First-principles data

With HSE06 (partly with r2SCAN force constants) + T-matrix and Boltzmann transport, we obtain for a vacancy on Si's site in diamond cubic Si [Fd-3m] (charge +2, no free-carrier scattering, 1e20 defects/cm³) (remark: the same calculation in r2SCAN missed its lab check on dopants that give free carriers; the change in the bonds probably reaches beyond the atoms calculated; from a small supercell, whose images affect the defect strongly; a lower structure may have been missed; this charge state may not be the stable one; rough, as an atom is too loosely held to be harmonic) an average phonon-defect scattering rate at 1 THz of 2.7 ns⁻¹, an average phonon-defect scattering rate at 1.5 THz of 40 ns⁻¹, an average phonon-defect scattering rate at 2 THz of 830 ns⁻¹, an average phonon-defect scattering rate at 3 THz of 130 ns⁻¹, an average phonon-defect scattering rate at 4 THz of 160 ns⁻¹ and an average phonon-defect scattering rate at 6 THz of 140 ns⁻¹. Calculations on the reaction AlH(PH3)(g) + e⁻ → Al(PH3)(g) + H⁻(g) with PBE0-D3(BJ)//ωB97X-D3(BJ) (remark: not checked against measurements) yield a reaction threshold energy from thermochemistry at 0 K of 2.21 eV.